Computed values

## Ru4PdGa5 intermetallic [P4/mmm, tetragonal]
r2SCAN results
σ_abs/V for a small spherical nanoparticle in water at λ = 400–700 nm: 17 μm²/μm³
σ_abs/V for a small spherical nanoparticle in water at λ = 700–1350 nm: 9.4 μm²/μm³

## C14H24N6Rb2 [P-1]
HSE06 results
computed energy band gap: 1.4 eV

## Sc2Ag3Ga2 intermetallic [Cmmm, orthorhombic]
r2SCAN results
cell volume per atom: 18 A^3/atom

## Sc5P4Se [I4/m, tetragonal]
r2SCAN results
shortest Sc–P bond length: 2.61 angstrom
shortest Sc–Se bond length: 2.67 angstrom

## Y7BiSe5 [Cmcm]
r2SCAN+rVV10 results
computed energy band gap: 0.0 eV

## Na2CeVO4 [P2/m]
r2SCAN+U results
max. atomic-sphere spin moment ms: 2.11 Bohr magnetons

## TaMnPt6 [P4/mmm]
r2SCAN results
remark: metallic, and in good metals electrons carry most of the heat
ratio of bulk modulus to shear modulus: 2.33
speed of sound (longitudinal): 4.57 km/s
transverse acoustic velocity: 2.39 km/s
mean acoustic wave velocity: 2.67 km/s
θD: 320 K
minimum phonon thermal conductivity: 0.84 W/(m·K)

## RhPtZn2 intermetallic [Fm-3m, cubic]
r2SCAN results
average QTAIM charge of Rh: -0.36 e
average QTAIM charge of Pt: -0.81 e
average QTAIM charge of Zn: 0.59 e

## titanium tantalum silicide Ti5Ta5Si6 [Amm2, orthorhombic]
r2SCAN results
plasma energy: 2.40 eV
root-mean-square Fermi velocity: 2.20 ×10⁵ m/s
figure of merit ρ0λ: 20.8 ×10⁻¹⁶ Ω m²
smallest intraband plasma frequency: 1.74 eV
plasma frequency along the direction where it is highest: 3.26 eV
ρ0λ along the best axis: 12.4 ×10⁻¹⁶ Ω m²

## YPd2Cu2Ag [Imm2]
r2SCAN results
color coordinate L*: 81
a* coordinate in CIELAB color space: 1
b* coordinate in CIELAB colour space: 1
CIELAB chroma C*: 1

## thallium cerium bismuth selenide Tl2CeBiSe4 [P2/m, monoclinic]
r2SCAN+rVV10 results
E(VB) − E(VB−1) in the spin channel of the valence-band maximum: 0.64 eV
energy separation between the spin-up and spin-down valence-band maxima: 0.63 eV

## scandium tantalum niobium oxide ScTaNbO6 [P42nm, tetragonal]
r2SCAN results
E(VB) − E(VB−1) in the spin channel of the valence-band maximum: 0.00 eV